Computed values

| Formula | Space group | Method | Modulus of rigidity (G) [GPa] | E-modulus [GPa] | Poisson's coefficient ν | Density ρ [g/cm³] | Bulk modulus under hydrostatic loading [GPa] | A^U |
|---|---|---|---|---|---|---|---|---|
| KMn(CO₃)F | P-6c2 | r2SCAN+U | 20.5 | 54.4 | 0.33 | 3.00 | 51.9 | 0.36 |
| YCo2Zn4 | I4/mmm | DFT (r2SCAN) | 60.2 | 153 | 0.27 | 7.57 | 112 | 0.50 |
| YMoN₂ | Pnma | DFT (r2SCAN) | 148 | 364 | 0.23 | 7.37 | 225 | 0.19 |
| Y₆PdAs₂Se₃ | C2/m | DFT (r2SCAN) | 43.0 | 109 | 0.26 | 5.83 | 76.8 | 0.75 |
| W₄Co₂C | Fd-3m | DFT (r2SCAN) | 159 | 410 | 0.29 | 16.1 | 325 | 0.01 |
| CuInTeO₆ | P4₂nm | DFT (r2SCAN) | 82.1 | 214 | 0.30 | 6.54 | 178 | 1.5 |
| TaRu₃Ge₂ | P4/mmm | DFT (r2SCAN) | 78.9 | 214 | 0.35 | 12.2 | 244 | 0.20 |
| La₂AuAl₆Si₄ | R-3m | DFT (r2SCAN) | 49.5 | 124 | 0.26 | 4.57 | 85.4 | 0.34 |
| CaLaNi₈C₂ | P6/mmm | DFT (r2SCAN) | 55.7 | 149 | 0.34 | 7.58 | 157 | 0.73 |
| CuMn₃(PO₄)₄ | Pm | r2SCAN+U | 53.4 | 125 | 0.17 | 3.78 | 63.9 | 0.48 |
| Ta₂Ru₅AlB₂ | P4/mbm | DFT (r2SCAN) | 161 | 407 | 0.26 | 12 | 286 | 0.02 |
| LaIrAl | Pnma | DFT (r2SCAN) | 25.6 | 70.8 | 0.38 | 9.43 | 99.7 | 1.1 |
| ScTiAg₄Al₂ | P4/mmm | DFT (r2SCAN) | 34.9 | 95.2 | 0.36 | 7.06 | 115 | 6.7 |
| TaNb2W2Mo4 | C2/m | DFT (r2SCAN) | 105 | 276 | 0.32 | 12.6 | 252 | 0.32 |
| ZrCrP | P4/nmm | DFT (r2SCAN) | 98.5 | 239 | 0.22 | 6.25 | 140 | 0.33 |
| Cu₂OF₂ | Fddd | DFT (r2SCAN) | 14.7 | 39.2 | 0.33 | 4.12 | 22.0 | 11 |
| Zr₆FeAl₂ | P-62m | DFT (r2SCAN) | 51.8 | 133 | 0.28 | 5.98 | 101 | 0.01 |
| Sn₆Sb₂AsTe₃ | C2/m | r2SCAN+rVV10 | 21.0 | 55.8 | 0.33 | 6.78 | 54.9 | 1.4 |
| Mg3Ni3MnO8 | R-3m | r2SCAN+U | 104 | 259 | 0.24 | 4.92 | 168 | 0.01 |
| Sc₄TaCo₅ | P4/mmm | DFT (r2SCAN) | 71.1 | 177 | 0.25 | 7.09 | 117 | 0.02 |
| Y₂NiSi | P2₁/m | DFT (r2SCAN) | 42.6 | 109 | 0.28 | 5.12 | 80.6 | 0.41 |
| La2Rh2O7 | Fd-3m | DFT (r2SCAN) | 75.3 | 199 | 0.32 | 6.91 | 189 | 0.07 |
| YAg(SO₄)₂ | P2₁/m | DFT (r2SCAN) | 14.3 | 39.0 | 0.36 | 4.04 | 39.1 | 5.6 |
| CsSi₂BO₆ | I4₁/acd | DFT (r2SCAN) | 56.0 | 140 | 0.25 | 3.56 | 92.3 | 0.20 |